{"compound": "lithium triniobate", "space_group": "C2/c, No. 15", "method": "DFT-r2SCAN", "hole effective mass at 6° from the a axis [m0]": 1.5, "mh* (6° from c*) [m0]": 4.3, "mh* along b [m0]": 8.7}
{"compound": "AuU(PO4)2", "space_group": "C2/m, No. 12", "method": "r2SCAN+U", "mh* along b [m0]": 15, "hole mass along an axis tilted 13° from [101] [m0]": 38}
{"compound": "Li3Ce2USe6", "space_group": "C2/m, No. 12", "method": "DFT-r2SCAN", "mh* along b [m0]": 5.9, "effective hole mass parallel to a [m0]": 6.3, "hole effective mass perpendicular to the ab plane [m0]": 40}
{"compound": "SrCuSF", "space_group": "P4/nmm, No. 129", "method": "DFT-r2SCAN", "m* of holes parallel to the (001) plane [m0]": 0.92}
{"compound": "Tl3YAc2S6", "space_group": "C2/m, No. 12", "method": "r2SCAN+rVV10", "hole effective mass perpendicular to the ab plane [m0]": 0.26, "effective hole mass parallel to a [m0]": 0.56, "mh* along b [m0]": 0.57}
{"compound": "Sr3O2(AsO4)", "space_group": "Cmc21, No. 36", "method": "DFT-r2SCAN", "c-axis hole mass mh,c [m0]": 17}
{"compound": "Na2SmTbSe4", "space_group": "P2/m, No. 10", "method": "r2SCAN+rVV10", "mh* along b [m0]": 0.69, "effective hole mass parallel to a [m0]": 0.69, "hole effective mass perpendicular to the ab plane [m0]": 1.7}
{"compound": "SrNdCuS3", "space_group": "Pnma, No. 62", "method": "DFT-r2SCAN", "mh* along b [m0]": 0.85, "effective hole mass parallel to a [m0]": 2.1, "c-axis hole mass mh,c [m0]": 2.9}